| formula | space group | system | method | κ$_{L}$ along a in a single 100 nm grain [W m⁻¹ K⁻¹] | lattice contribution to the thermal conductivity along b within one grain of size 100 nm [W m⁻¹ K⁻¹] | lattice contribution to the thermal conductivity along c within one grain of size 100 nm [W m⁻¹ K⁻¹] |
|---|---|---|---|---|---|---|
| ordered Cd$_{0.5}$Zn$_{0.5}$SiAs$_{2}$ | I$\bar{4}$ | at 300 K | DFT-r2SCAN | 4.8 | 4.8 | 3.4 |
| Cs4RuO4 | C2/m | at 300 K | r²SCAN+rVV10 | 0.65 | 0.95 | 0.73 |
| CsMnP | P4/nmm | at 300 K | r²SCAN+rVV10 | 3.5 | 3.5 | 0.84 |
| BaSr2F6 | I4/mmm | at 300 K | DFT-r2SCAN | 4.5 | 4.5 | 2.6 |
| BaY$_{2}$O$_{4}$ | Cmcm | at 600 K | DFT-r2SCAN | 4.1 | 2.0 | 2.2 |
| La2Zn2SbAsO2 | P4mm | at 300 K | DFT-r2SCAN | 4.0 | 4.0 | 1.2 |
| Cu4SnP10 | R3m | at 600 K | DFT-r2SCAN | 1.1 | 1.1 | 1.2 |
| MgAl$_{2}$TeS$_{6}$ | C2/c | at 300 K | DFT-r2SCAN | 1.7 | 1.4 | 2.5 |